Computed values

[r2SCAN+rVV10] Nb3Pb4Se6 (space group P31m): ρ_calc = 7.82 g/cm3, decomposition energy ΔE_d (compound minus competing phases) = 94 meV/atom, atomization energy per atom = 4.45 eV per atom, N(E_F) = 0.41 per eV per atom
[DFT-r2SCAN] Ti3TaC3N (space group Pm-3m): ρ_calc = 7.59 g/cm3, decomposition energy ΔE_d (compound minus competing phases) = 0 meV/atom, atomization energy per atom = 7.41 eV per atom, N(E_F) = 0.30 per eV per atom
[r2SCAN+D4] Cr2RbTe4 (space group R-3m): ρ_calc = 5.81 g/cm3, decomposition energy ΔE_d (compound minus competing phases) = 58 meV/atom, N(E_F) = 0.31 per eV per atom
[DFT-r2SCAN] Os7Re2Ti8Si2 (space group I4/mmm): ρ_calc = 13.02 g/cm3, decomposition energy ΔE_d (compound minus competing phases) = 14 meV/atom, atomization energy per atom = 7.01 eV per atom, N(E_F) = 0.13 per eV per atom
[DFT-r2SCAN] Al10Mg3Y6Gd6Si6O48 (space group R-3): ρ_calc = 5.16 g/cm3, decomposition energy ΔE_d (compound minus competing phases) = 37 meV/atom, atomization energy per atom = 6.66 eV per atom
[DFT-r2SCAN] Al9Nb2Zr4Mg2Sc2 (space group P-6m2): ρ_calc = 4.44 g/cm3, decomposition energy ΔE_d (compound minus competing phases) = 31 meV/atom, atomization energy per atom = 4.62 eV per atom, N(E_F) = 0.47 per eV per atom
[DFT-r2SCAN] Pd2Rh3Nb (space group C2/m), spin polarisation off: ρ_calc = 11.63 g/cm3, atomization energy per atom = 5.53 eV per atom, N(E_F) = 0.841 per eV per atom
[r2SCAN+rVV10] hafnium silicon selenide (HfSiSe) (space group I4/mmm): ρ_calc = 8.44 g/cm3, decomposition energy ΔE_d (compound minus competing phases) = 53 meV/atom, atomization energy per atom = 5.81 eV per atom, N(E_F) = 0.16 per eV per atom; vs lab value: HfSiSe (tetragonal, P4/nmm): density = 8.65 g/cm³ (X-ray density)
[r2SCAN+rVV10] KGaS2 (space group I-42d): ρ_calc = 2.92 g/cm3, decomposition energy ΔE_d (compound minus competing phases) = 56 meV/atom, atomization energy per atom = 3.72 eV per atom
[DFT-r2SCAN] MnSi15N32 (space group R-3): ρ_calc = 4.34 g/cm3, atomization energy per atom = 5.31 eV per atom
[r2SCAN+rVV10] alpha-NaFeO2-type SrHfN2 (space group R-3m): ρ_calc = 8.63 g/cm3, decomposition energy ΔE_d (compound minus competing phases) = 5 meV/atom, atomization energy per atom = 6.23 eV per atom
[DFT-r2SCAN] lithium permanganate (LiMnO4) (space group Cmcm): ρ_calc = 2.93 g/cm3, decomposition energy ΔE_d (compound minus competing phases) = 146 meV/atom, atomization energy per atom = 4.20 eV per atom
[DFT-r2SCAN] GaRuSc2 (space group Fm-3m): ρ_calc = 6.23 g/cm3, decomposition energy ΔE_d (compound minus competing phases) = 64 meV/atom, atomization energy per atom = 4.94 eV per atom, N(E_F) = 0.47 per eV per atom
[r2SCAN0] Al7AuF24 (space group I4/m): ρ_calc = 3.70 g/cm3, decomposition energy ΔE_d (compound minus competing phases) = 89 meV/atom
[DFT-r2SCAN] NiScP (space group Pnma): ρ_calc = 5.39 g/cm3, decomposition energy ΔE_d (compound minus competing phases) = -68 meV/atom, atomization energy per atom = 5.30 eV per atom, N(E_F) = 0.05 per eV per atom
[r2SCAN+rVV10] Ag2Te (space group P212121): ρ_calc = 8.45 g/cm3, decomposition energy ΔE_d (compound minus competing phases) = -31 meV/atom, atomization energy per atom = 3.03 eV per atom, N(E_F) = 0.01 per eV per atom; vs lab value: Ag2Te (P21/c): cohesive energy = 2.82 eV per atom (heats of formation); Ag2Te (hessite, P21/c): density = 8.4 g/cm³
[r2SCAN+rVV10] Hf3Se2 (space group I4/mmm), no spin: ρ_calc = 10.91 g/cm3, atomization energy per atom = 6.18 eV per atom, N(E_F) = 0.30 per eV per atom
[DFT-r2SCAN] ZnB6N6 (space group P-62m): ρ_calc = 2.40 g/cm3, decomposition energy ΔE_d (compound minus competing phases) = 84 meV/atom, atomization energy per atom = 6.37 eV per atom
[DFT-r2SCAN] Zn13Rb (space group Fm-3c): ρ_calc = 6.83 g/cm3, decomposition energy ΔE_d (compound minus competing phases) = -56 meV/atom, atomization energy per atom = 1.50 eV per atom, N(E_F) = 0.14 per eV per atom
[r2SCAN+U] CrAl3O6 (space group R3): ρ_calc = 4.31 g/cm3
[DFT-r2SCAN] tristrontium silicate (Sr3SiO5) (space group I4/mcm): ρ_calc = 4.83 g/cm3, decomposition energy ΔE_d (compound minus competing phases) = 11 meV/atom, atomization energy per atom = 5.91 eV per atom
[r2SCAN+rVV10] AgBa4Na2KTe4F4 (space group P-42m): ρ_calc = 5.05 g/cm3, atomization energy per atom = 4.22 eV per atom
[DFT-r2SCAN] MoWC (space group Pca21): ρ_calc = 13.00 g/cm3, decomposition energy ΔE_d (compound minus competing phases) = 49 meV/atom, atomization energy per atom = 7.15 eV per atom, N(E_F) = 0.48 per eV per atom
[DFT-r2SCAN] GaPt5IrThLa (space group Cm): ρ_calc = 15.73 g/cm3, decomposition energy ΔE_d (compound minus competing phases) = 46 meV/atom, atomization energy per atom = 6.35 eV per atom, N(E_F) = 0.43 per eV per atom